## Sr3Al (P4/mmm)
DFT-PBEsol results
energy of formation: -0.05 eV per atom

## BaAl2As2 (No. 166)
PET-OMat-S (machine-learned potential) results
energy of formation: -0.62 eV per atom